Simulation summary

- MoSeTe (space group #156), P3m1-ordered, unlike-pair fraction 7%: r2SCAN (remark: doubtful: it includes the strain energy of another functional's geometry) formation energy -0.5 eV/atom
- Si2TiV (space group #47): PBEsol formation energy -0.5 eV/atom
- NbOsO4 (space group Cmmm): SCAN (remark: doubtful: it includes the strain energy of another functional's geometry) formation energy -1.8 eV/atom
- S3SeSn2 (space group #164): PBE (remark: doubtful: it includes the strain energy of another functional's geometry) formation energy 0.0 eV/atom
- BeHg2S2Se (space group #156): MACE-MPA-0 (machine-learned potential) formation energy -0.3 eV/atom
- Mo2CoNiSi2 (space group R-3m): MACE-MPA-0 (machine-learned potential) (remark: doubtful: it relaxed to a cell whose proportions differ from the given one's by over 8%) formation energy 0.1 eV/atom
- LaCo3Sn7 (space group R-3c): PBE formation energy -0.2 eV/atom
- InLaN6Sc4 (space group #12): PET-OMAD-S (machine-learned potential) formation energy -1.4 eV/atom